DFT results

formula, case, method, remark, abs. face-to-face vacuum-level offset [eV]
a free-standing (111) film of 5 cation layers cut from cubic (Fm-3m) HfO2, with 2 H2O taken up on each face per 44 Å² cell, r²SCAN on r²SCAN+rVV10 geometries, "not checked against measurements; the film left that phase as it relaxed, and what it became depends on the search; sensitive to the arrangement of H", 0.00